Simulation summary

crystal & symmetry & method & result \\
\hline
cubic Rb2CaMnF6 & #225 & r²SCAN+U & net magnetic moment 0.50 μB per atom \\
orthorhombic BiSbSe3 & #62 & DFT-HSE06 & calculated band gap 1.34 eV \\
cubic Cu5MgO8 & #216 & DFT-r2SCAN & elastic constant (C11) 247 GPa; elastic constant (C12) 146 GPa; elastic constant (C44) 78.9 GPa \\
tetragonal Y2Ti2O5Se2 & #139 & DFT-HSE06 & calculated band gap 1.29 eV \\
tetragonal CaPd4Cu2 & #139 & DFT-r2SCAN & mean Bader basin volume (Ca) 12.2 Å³; mean Bader basin volume (Pd) 18.4 Å³; mean Bader basin volume (Cu) 12.5 Å³ \\
LaAu2ZnSi & I-4m2 & DFT-r2SCAN & absorption of a small sphere in water (400 to 700 nm) 18 μm²/μm³; absorption of a small sphere in water (700 to 1350 nm) 5.2 μm²/μm³ \\
monoclinic CaP4O11 & #14 & r²SCAN shifted to the HSE06 gap & onset of direct absorption at 1 per μm 8.25 eV; calculated onset above band gap 0.84 eV; onset of direct absorption at 10 per μm 9.27 eV; direct absorption at 589 nm 0.00 per μm; efficiency of an ideal solar cell 0.5 μm thick by direct absorption 0.0 % \\
monoclinic KYCuSe3 & #11 & r²SCAN+rVV10 & formation energy -1.37 eV per atom \\
triclinic RbAlUS4 & #2 & r²SCAN+rVV10 & nearest neighbours (Al–S) 2.21 Å; nearest neighbours (U–S) 2.70 Å; nearest neighbours (Rb–S) 3.20 Å \\
CaCr3O(PO4)3 & P21/m & r²SCAN+U & hole mass (along b) 3.2 m_e \\
monoclinic Ba5Cd2As4O2 & #12 & DFT-HSE06 & calculated band gap 0.77 eV \\
tetragonal Ni3IrGa4 & #139 & DFT-r2SCAN & states at the Fermi level per eV per atom of its element (Ni 3d) 0.54; states at the Fermi level per eV per atom of its element (Ir 5d) 0.57; states at the Fermi level per eV per atom of its element (Ga 4s) 0.034; states at the Fermi level per eV per atom of its element (Ga 4p) 0.19 \\